compound & system & functional & remark & result \\
\hline
Si-I & complex formed by S on a lattice site and a Ni interstitial (S_{Si}–Niᵢ), charge +1, spin 1/2, about C1 symmetry, nucleus: Si with 1 S at 2.32 Å and 3 Si at 2.34 to 2.37 Å, 4.21 Å from the atom with the most spin & DD-PBE0 on HSE06 geometries & - & ∫(ρ↑ − ρ↓) dV over the atom's Voronoi cell 0.056 electrons \\
surface step AlH(N(CH₃)₂)2* → AlH(N(CH₃)₂)* + N(CH₃)₂* on the Al/Ru-terminated RuAl(110) surface & - & optB88-vdW//rev-vdW-DF2 & this method puts whole depositions too far uphill & ΔE of reaction with adsorbates at infinite separation 0.38 eV \\